compound & space group & method & remark & highest zone-center phonon frequency [cm-1] \\
\hline
hexagonal BGaNP & P-6m2, #187 & DFT (LDA) & without LO-TO splitting & 963 \\